An O atom (neighbours In at 2.08 Å (which has 5 O), In at 2.10 Å (4 O), In at 2.17 Å (6 O); 2.85 Å from the defect) at an O vacancy (charge 0; the missing O was bonded to 1 In, 1 Ga and 2 Zn; nearest metals Ga at 1.7 Å, Zn at 1.7 Å, In at 2.6 Å, Zn at 2.8 Å and Ga at 3.7 Å) in a-InGaZnO₄ obtained at a quenching rate of 3 K ps⁻¹ was studied in DFT (r2SCAN) (remark: such values missed their lab check; a learned potential made the glass), where its ¹⁷O quadrupolar coupling constant C_Q equals 3.94 MHz and its EFG asymmetry parameter η equals 0.10.

Within DFT (r2SCAN), an O atom (bonded to 3 In and 1 Zn at 2.10 to 2.27 Å) in a-In–Ga–Zn–O with cation ratio In:Ga:Zn = 3:1:1 (quenched sample no. 3, free of defects) (remark: such values missed their lab check; a learned potential made the glass) is found to have a ¹⁷O quadrupolar coupling constant C_Q of -2.60 MHz and an EFG asymmetry parameter η of 0.52.

An O atom (of a hydroxyl; neighbours Ga at 1.96 Å (which has 4 O), Ga at 2.20 Å (5 O), In at 2.37 Å (5 O); H at 0.976 Å; 0.98 Å from the defect) at interstitial H (charge -1; as a hydroxyl; nearest metals Ga at 2.5 Å, Ga at 2.6 Å, In at 2.8 Å, Ga at 3.1 Å and Ga at 3.1 Å) in a-In–Ga–Zn–O with cation ratio In:Ga:Zn = 2:1:1 was studied in LAK on r2SCAN geometries (remark: such values missed their lab check; a learned potential made the glass; it may ionize in a larger cell; metals trap two of the electrons, and in HSE06 such forms are almost never as stable as charge +1; includes a lasting rearrangement of the glass), where its ¹⁷O quadrupolar coupling constant C_Q equals -6.50 MHz and its EFG asymmetry parameter η equals 0.06.

Within LAK on r2SCAN geometries, an O atom (bonded to 4 Ga; 3.92 Å from the defect) at interstitial H (charge -1; as H on metal; nearest metals Ga at 1.7 Å, Ga at 2.0 Å, Ga at 2.5 Å, Zn at 2.9 Å and Ga at 3.1 Å) in a-Ga-Zn-O (cation ratio Ga:Zn = 5:1) (remark: such values missed their lab check; a learned potential made the glass; usually not the lowest form at this charge) is found to have a ¹⁷O quadrupolar coupling constant C_Q of 3.22 MHz.